DFT results

- Co(CH2CHCH2)(CO)3 + HCOOH → Co(HCOO)(CO)3 + CH3CHCH2 TS (protolysis, gas phase), triplet path: ωB97X-D3(BJ) Co-C distance (breaking bond) 2.26 Å, Co-C Mayer bond order (breaking bond) 0.95, H-O distance (breaking bond) 1.16 Å, H-O Mayer bond order (breaking bond) 0.55, Co-O distance (forming bond) 2.26 Å, Co-O Mayer bond order (forming bond) 0.28
- Os2Al3-type Ru2Al3(110)–O–Os2Al3-type Ru2Al3(110) junction with 3.2 O atoms per nm², listed from the bottom up, close-packed rows parallel: RPBE (remark: the same calculation in r2SCAN missed its lab check; an idealized interface) work of separation (at the weakest cut) 2.67 J/m²
- pair of neutral O and Hf atoms in vacuum, lowest electronic state found, classical scattering by the repulsive part of the potential, O striking Hf at rest, by laboratory energy: scalar-relativistic r2SCAN (remark: not checked against measurements) nuclear stopping cross section (at 109 eV) 44.3 eV Å², nuclear stopping cross section (at 327 eV) 84.0 eV Å², nuclear stopping cross section (at 1090 eV) 148 eV Å², nuclear stopping cross section (at 3269 eV) 216 eV Å²
- c-AsB, Be incorporated on the B sublattice, charge -1: r2SCAN distance from Be to As (the 4 nearest As) 2.13 Å, stretching force constant between Be and As (the 4 nearest As) 8.1 eV/Å²